Calculated properties

| Compound | Symmetry | System | Method | Remark | Result | measured |
|---|---|---|---|---|---|---|
| Al8O5(BO4)(BO3)3 | C2/m | (100) surface, ending in O (out of 3 O) over O (out of AlO5), half a plane of Al, O, AlO4 (out of AlO5), 2 O (out of 3 O) and B | DFT-r2SCAN | - | offset of occupied surface levels above the VB edge 1.40 eV; direction-averaged surface stress (tensile positive) 0.3 N/m | - |
| beta-PtI$_{2}$ (100) | No. 14 | I-terminated, with Pt, I and I beneath, from the bulk band edges | r2SCAN+rVV10 | - | CBM depth below vacuum 4.39 eV | - |
| Cu3PSe4 | I-42m | Cu vacancy, site 2a at 0 0 0 | DFT-HSE06 | - | (0/-1) defect level above the top of the valence band 0.03 eV; (0/-1) defect level below the bottom of the conduction band 0.92 eV | - |
| Pr2MoB2O9 | P-1 | Nb on Mo's site | r2SCAN with HSE06 band edges | - | N$_{unpaired}$ (q = +2) 1; N$_{unpaired}$ (q = +1) 0.00; N$_{unpaired}$ (q = -1) 0.00 | - |
| PbCl2-type BaF$_{2}$ (001) | - | F-terminated, with Ba beneath | DFT-r2SCAN | - | surface energy γ 0.52 J/m2 | BaF2 (Fm-3m): surface energy = 0.28 J/m² (single crystal, solid-vapour) |
| (001) Ni₂NdAs₂ surface | I4/mmm, no. 139 | half a plane of Nd termination above As | DFT-r2SCAN | - | direction-averaged surface stress (tensile positive) 1.1 N/m | - |
| BaGaSbO$_{5}$ (10$\bar{2}$) | No. 15 | terminated by 2 O, with BaGaSbO beneath, from the bulk band edges | DFT-HSE06 | - | CBM depth below vacuum 3.16 eV | - |
| AlF3 | P4/mbm | (110) surface, ending in 2 F (out of 3 F) over F (out of 3 F) and Al2F2, from the bulk band edges | DFT-r2SCAN | - | CBM depth below vacuum 4.53 eV | - |
| MoTe$_{2}$O$_{7}$ (001) | No. 14 | O-terminated, with MoO$_{2}$ beneath, from the bulk band edges | DFT-r2SCAN | - | ionization potential (IP) 7.97 eV | - |
| BaNd$_{2}$NiO$_{5}$ (010) | No. 71 | terminated by 2 O, with BaNd$_{2}$NiO beneath, from the bulk band edges | r2SCAN+U | 4f levels left out | ionization potential (IP) 5.43 eV | - |
| okayamalite (Ca$_{2}$SiB$_{2}$O$_{7}$) | - | Be substitutional on B (Be$_\text{B}$), under the most favorable growth conditions for the defect | r2SCAN with HSE06 band edges | further charges may be stable | defect formation energy at the valence band maximum (q = 0) 1.75 eV; defect formation energy at the valence band maximum (q = -1) 3.27 eV | - |
| 15R-ZnS | - | self-localized electron | DFT-r2SCAN | no self-trapped carrier was found | polaron self-trapping energy 0.00 eV | - |